Simulation summary

DFT (r2SCAN) gives tetragonal NbO(PO₄) a calculated volume deformation potential of the minimum direct band gap of -0.80 eV and a hydrostatic bulk modulus of 57.1 GPa.